Q: What does PW6B95-D3(BJ)//ωB97X-D3(BJ) give for the gas-phase abstraction reaction of O atoms with Nb(CH3O)5 to give Nb(CH3O)4(HCHO) and OH (remark: the same calculation in ωB97M-V missed its lab check on transition metals' reaction enthalpies)?
A: The reaction enthalpy ΔH_r (298 K) is -47.6 kJ mol⁻¹.

Q: What does PBE0-D3(BJ)//ωB97X-D3(BJ) give for the reaction of SiHCl3 with CH3CH2OH to form SiCl3OCH2CH3 and H2 in the gas phase?
A: The reaction enthalpy ΔH_r (298 K) is -99.9 kJ mol⁻¹.

Q: What does ωB97M-V//ωB97X-D3(BJ) give for the gas-phase abstraction Ti(N(CH3)2)2Cl2 + SiCl3 → Ti(N(CH3)2)2Cl + SiCl4 (remark: this method missed its lab check on transition metals' reaction enthalpies)?
A: The reaction enthalpy ΔH_r (298 K) is -43.2 kJ mol⁻¹, the free enthalpy of reaction Δ_rG at 100 °C and 1 bar is -38.2 kJ mol⁻¹, the free enthalpy of reaction Δ_rG at 200 °C and 1 bar is -36.7 kJ mol⁻¹, the free enthalpy of reaction Δ_rG at 300 °C and 1 bar is -35.2 kJ mol⁻¹ and the free enthalpy of reaction Δ_rG at 400 °C and 1 bar is -33.6 kJ mol⁻¹.

Q: What does PBE0-D3(BJ)//ωB97X-D3(BJ) give for the addition reaction MoO2Cl2 + HF → MoO(OH)Cl2F in the gas phase (remark: not checked against measurements)?
A: The reaction enthalpy ΔH_r (298 K) is -11.4 kJ mol⁻¹.

Task: estimate the ωB97M-V//ωB97X-D3(BJ) result for the insertion reaction W(CH3)6 + SiF2 → W(SiF2CH3)(CH3)5 in the gas phase (remark: this method missed its lab check on transition metals' reaction enthalpies).
Answer: reaction enthalpy ΔH_r (298 K) -200.2 kJ mol⁻¹, free enthalpy of reaction Δ_rG at 100 °C and 1 bar -136.6 kJ mol⁻¹, free enthalpy of reaction Δ_rG at 200 °C and 1 bar -118.9 kJ mol⁻¹, free enthalpy of reaction Δ_rG at 300 °C and 1 bar -101.4 kJ mol⁻¹ and free enthalpy of reaction Δ_rG at 400 °C and 1 bar -83.9 kJ mol⁻¹

Q: What does PW6B95-D3(BJ)//ωB97X-D3(BJ) give for the gas-phase abstraction reaction of SiCl(CH3)3 with CH3 to give Si(CH3)3 and CH3Cl?
A: The reaction enthalpy ΔH_r (298 K) is 135.3 kJ mol⁻¹.

Q: What does r²SCAN-D4//ωB97X-D3(BJ) give for the gas-phase reaction Ru(C2H5)Cp(CO)2 + Si(NH2)(OSiH3)3 → Ru(NH2)Cp(CO)2 + Si(OSiH3)3(CH2CH3) (second reactant: a molecular model of an amino group on oxide; surface modeled: silicon oxynitride) (remark: not checked against measurements)?
A: The reaction enthalpy ΔH_r (298 K) is 88.3 kJ mol⁻¹.

Task: estimate the r²SCAN-D4//ωB97X-D3(BJ) result for the addition reaction RuO4 + HF → RuO3(OH)F in the gas phase (remark: not checked against measurements; a species has a lower, rearranged form).
Answer: reaction enthalpy ΔH_r (298 K) 68.1 kJ mol⁻¹

Task: estimate the PW6B95-D3(BJ)//ωB97X-D3(BJ) result for the gas-phase protolysis Ru(dmpd)2 + HI → Ru(dmpd)I + Hdmpd (Hdmpd: 2,4-dimethyl-1,3-pentadiene, dmpd: 2,4-dimethylpentadienyl) (remark: the same calculation in ωB97M-V missed its lab check on transition metals' reaction enthalpies).
Answer: reaction enthalpy ΔH_r (298 K) 46.3 kJ mol⁻¹